Computed values

Q: What does rev-vdW-DF2 give for adsorbed CH3O on the (10-15) surface of ruthenium (1.35 nm² cell) (remark: a forced packing, past saturation)?
A: The WF at 11.8 per nm² is 3.27 eV and the mean Bader partial charge summed over each adsorbate, at 11.8 adsorbates per square nanometer is -0.50 e.

Task: estimate the LAK result for ScNi2Ga in No. 225 (r2SCAN structure).
Answer: ballistic conductance per unit area across the (001) plane 0.743 ×10¹⁵ S/m², ballistic conductance per unit area across the (110) plane 0.859 ×10¹⁵ S/m² and ballistic conductance per unit area across the (111) plane 0.932 ×10¹⁵ S/m²

Task: estimate the DFT (r2SCAN) result for an In atom (bonded to 6 O at 2.13 to 2.60 Å) in a-In-Ga-O (cation ratio In:Ga = 3:1) (defect-free, quenched sample 2) (remark: such values missed their lab check, which had only other elements; a learned potential made the glass).
Answer: ¹¹⁵In quadrupolar coupling constant C_Q 263 MHz and asymmetry parameter η of the electric field gradient tensor 0.28

Q: What does RPBE-D3//r2SCAN+rVV10 give for InMe3 adsorbed on Si(111), with one H on each top Si atom (coverage 0.87 per nm², intact) (remark: not checked against measurements)?
A: The ΔE_ads (negative means binding) is -0.39 eV.

Q: What does transition-state theory on r2SCAN+rVV10 give for a single Ru adatom on the Mo(110) surface whose outermost layer is one-quarter Zn (remark: not checked against measurements; the added element's arrangement is assumed)?
A: The hop frequency per pathway in the easiest direction at 25 °C is 1.2e-08 s⁻¹, the hop frequency per pathway in the easiest direction at 100 °C is 0.00014 s⁻¹, the hop frequency per pathway in the easiest direction at 250 °C is 5.7 s⁻¹ and the hop frequency per pathway in the easiest direction at 400 °C is 2100 s⁻¹.

Task: estimate the DFT (r2SCAN) result for the F_i defect in OsAl in No. 221 (under 1 bar each of HF and H2, if no compound forms) (remark: not checked against measurements).
Answer: common logarithm of the equilibrium F-to-host atom ratio in solid solution at 100 °C -56.8, common logarithm of the equilibrium F-to-host atom ratio in solid solution at 400 °C -33.2 and common logarithm of the equilibrium F-to-host atom ratio in solid solution at 800 °C -22.2

Task: estimate the CCSD(T)//ωB97X-D3(BJ) result for the dissociation of NiPr2 into (CH3)2CHNC(CH3)2 and H in the gas phase (parent molecule: diisopropylaminyl radical) (remark: not checked against measurements).
Answer: bond dissociation energy D_0 1.18 eV

Task: estimate the RPBE//rev-vdW-DF2 result for the reaction MoO(NH)(OH)* → MoO2(NH)* + H* on Mo/N-terminated β-Mo2N(001) (remark: the program warned about an electronic state).
Answer: forward activation barrier from the adsorbed reactant 0.83 eV

Q: What does ωB97M-V//ωB97X-D3(BJ) give for gaseous AsHCl2 (name: dichloroarsine)?
A: The E(cation//cation) − E(cation//neutral) is -0.38 eV.

Q: What does ωB97M-V without VV10//ωB97X-D3(BJ) give for gaseous AlBr3(C2H4) (name: tribromo(ethylene)aluminium)?
A: The dipole moment is 4.07 D.

Task: estimate the r2SCAN ΔSCF on r2SCAN+rVV10 geometries result for an F atom (in ClF, which has no bond to the surface; bonded to Cl; accepting an H bond from N) of reacted ClF3 (split into ClF2 (with no bond to the surface) and F (on N)) on β-Si3N4(0001) (6.0 NH2/nm², 6.0 NH/nm²) (coverage 0.67 per nm²) (remark: not checked against measurements; other products may be lower; less sure, as electrons probably drifted into a level that the hole pulls down).
Answer: core-level shift (CLS) of F 1s with respect to the mean over the distinct F atoms bound to Cl in the free ClF3 molecule -4.68 eV and final-state (screening) part of the F 1s shift (relative to F bonded to Cl in gaseous ClF3, the mean over its unlike such atoms) -1.54 eV

Task: estimate the ωB97M-V//ωB97X-D3(BJ) result for the gas-phase dissociation Sn(NMe2)4⁺ → Sn(NMe2)3 + NMe2⁺ (remark: not checked against measurements; a ground state's spin is unsure; the ion is taken intact, though it has a lower isomer).
Answer: fragmentation energy at 0 K 4.18 eV